DFT results

Sn3Ge3Se2S2Te2 [Cm]
functional: PBEsol
bulk modulus: 41 GPa